Q: What does HSE06 ΔSCF on r2SCAN geometries give for a Zn atom (neighbours O at 1.91, 1.92, 1.96 and 1.97 Å; nearest metal Ga at 2.83 Å) in amorphous InGaZnO4 of low density (5.53 g/cm³) (defect-free, quenched sample 1) (remark: not checked against measurements; a learned potential made the glass)?
A: The Zn 2p chemical shift in binding energy, referenced to the average of all Zn sites in the defect-free film is -0.28 eV.